Calculated properties

Cd2MgAs2 (P-3m1) by r2SCAN+rVV10 (remark: doubtful) → electron band mass 0.04 m0
MgCs2SiTe4 (I-42m) by TPSS → calculated band-gap energy 1.7 eV
Ag3Tl2BiO6 (C2/m), +0.8% biaxial strain in the (100) plane by HSE06 → longest Tl–neighbour distance in the first coordination sphere 2.294 Å, lattice strain Δd/d0 of the (100) planes -1.050 %
Sc2As (P4/nmm) by optB86b-vdW → ΔEf -1.0 eV atom⁻¹
Zr2O (P-31m) by r2SCAN → ΔEf -2.0 eV atom⁻¹
Ba4Pb2BiAsSb2 (Pm), on the lattice of Ba4Hg2BiAsSb2 by r2SCAN → lowest ω_opt(Γ) (< 0 if imaginary) 27.57 1/cm
Rb2KTlCl4 (P2/m) by PBEsol (remark: doubtful) → directionally averaged hole effective mass (harmonic mean) 1.728 m0
In3AlN2PAs (P1), -3% strain along the [001] axis, no transverse cell relaxation by HSE06 (remark: without LO-TO splitting) → ω_max(Γ) 691 1/cm